Computed values

BaSrO4 (space group Amm2), 1 + 1 superlattice by SevenNet-0 (machine-learned potential) => volume 20.1 Å³ per atom
Li$_{2}$Ag$_{3}$Au$_{3}$ (space group P$\bar{6}$m2), 1 + 1 superlattice by PET-MAD-S 1.6 (machine-learned potential) => G$_{VRH}$ 21.09 GPa, polycrystalline Young's modulus (Hill) 58.43 GPa, ω$_{max}$(Γ) of the simulation cell 304.3 cm^-1, polycrystalline Poisson's ratio ν (Hill average) 0.385, speed of sound (longitudinal, polycrystalline) 3.107 km/s, aggregate shear-wave velocity V$_{S}$ 1.344 km/s
HfZrTi$_{2}$Si$_{4}$ (space group Pm), 1 + 1 superlattice by r2SCAN => ρ 6.162 g/cm3, mean NN distance 2.532 Å, lattice parameter a 5.144 Å, lattice constant b 3.705 Å, cell length c 6.757 Å, lattice angle β of the conventional cell 91.07 degrees
CoNiPtCu$_{3}$ (space group P3m1), 1 + 1 superlattice by r2SCAN => magnetic moment per atom 0.42 μ_B/atom
BiInSeTe$_{2}$, 2D sheet, two layers, parallel, Te over In by LDA (remark: doubtful) => E$_{vac}$ − E$_{CBM}$ 5.47 eV
cristobalite-like germanium diselenide (space group I$\bar{4}$2d) by PET-OMat-S (machine-learned potential) => ΔH$_{f}$ -0.26 eV/atom; vs measured: GeSe2 (phase not stated): formation enthalpy = -90 kJ/mol (298 K)
indium(III) telluride, 2D sheet, two layers, turned 180°, Te over Te by r2SCAN+D3(BJ) => E$_{vac}$ − E$_{F}$ 5.57 eV
FeCoPdNi (space group Pmmm) by LAK (remark: doubtful: it includes the strain energy of another functional's geometry) => ΔH$_{f}$ -0.02 eV/atom
MoVS$_{2}$TeSe (space group P3m1), 2 + 2 superlattice by LAK => density of states within about 0.4 eV of the Fermi energy 0.212 states/eV per atom, degree of spin polarisation around E$_{F}$ -32.53 %, highest spin moment of any atom 1.015 μB
Bi$_{2}$ScFeO$_{6}$ (space group R3), 2 + 2 superlattice by AM05 => volume 13.1 Å³ per atom
CsSnClIBr (space group Pmmm), 1 + 1 superlattice by SevenNet-l3i5 (machine-learned potential) => volume 41.4 Å³ per atom
NiAgCu$_{2}$ (space group I4/mmm) by PBEsol => volume 12.4 Å³ per atom
InGaO$_{2}$, 2D sheet, two layers, parallel, O over O by optB88-vdW (remark: doubtful: the smearing may have much effect on the result) => E$_{vac}$ − E$_{CBM}$ 7.41 eV
SrCaCo$_{2}$O$_{4}$ (space group P4/mmm), 1 + 1 superlattice by PBE => density of states within about 0.4 eV of the Fermi energy 0.672 states/eV per atom, degree of spin polarisation around E$_{F}$ -73.09 %, highest spin moment of any atom 1.801 μB
VCr (space group Pm$\bar{3}$m), 1 + 1 superlattice by PET-MAD-S 1.6 (machine-learned potential) => volume 12.3 Å³ per atom
platinum disulfide, 2D sheet, two layers, parallel, S over a deeper S by PBE+D3(BJ) => E$_{vac}$ − E$_{CBM}$ 4.71 eV